Calculated properties

Formula, Space group, Theory, Remark, ΔE_f [eV per atom], measured
Mo4ZnGeC2, P-6m2, r2SCAN, -, -0.07, -
In3AlAs2Bi2, P3m1, TPSS, doubtful: it includes the strain energy of another functional's geometry, -0.02, -
Cd2ZnSe2Te, I-4m2, LDA, -, -0.49, -
Ca2OPo, P4/nmm, LDA, -, -2.51, -
AlSi3C3N, Pm, LDA, doubtful: it includes the strain energy of another functional's geometry, -0.56, -
Y3IrZn2, P4/mmm, PBEsol, -, -0.51, -
PtCuPSe2, Cmc21, AM05, doubtful: it includes the strain energy of another functional's geometry, -0.38, -
Ti2WNi, P4/mmm, PBEsol, -, -0.22, -
YLiSTe, R-3m, vdW-DF2, -, -1.78, -
Ga3B2P5, Imm2, PET-MAD-S 1.6+D3(BJ) (machine-learned potential), -, -0.36, -
RuPtP, F-43m, RPA@r2SCAN, -, -0.41, -
Hg4SSe2Te, Pmm2, optB86b-vdW, doubtful: it includes the strain energy of another functional's geometry, -0.11, -
Cu4Si, I4/m, PET-MAD-S 1.6 (machine-learned potential), -, -0.05, -
VS2, P6_3mc, BEEF-vdW, doubtful: it relaxed to a cell whose proportions differ from the given one's by over 8%, -0.89, -
CoIn2, P4/mmm, BEEF-vdW, -, 0.08, -
Ge2SiC, P3m1, HSE06, -, 0.48, -
Rb2CaClI3, Immm, PBEsol, -, -1.85, -
K2ThSnS4, P2/m, PET-MAD-S 1.6 (machine-learned potential), -, -1.61, -
Ca2P2O7, C2/m, HSE06, doubtful: it includes the strain energy of another functional's geometry, -2.94, Ca2P2O7 (phase not stated): formation enthalpy -3336.7 kJ/mol (298 K)
TiCo5, P-62m, PET-OMat-S (machine-learned potential), -, -0.12, -
Zr3V3C2N4, P3m1, r2SCAN+SOC, doubtful: it includes the strain energy of another functional's geometry, -1.24, -
BaPb2S3, Immm, rVV10, doubtful: it includes the strain energy of another functional's geometry, -1.24, -
BeZr, Cmcm, PBEsol, -, -0.07, -
HfZrAg, I4mm, optPBE-vdW, -, -0.12, -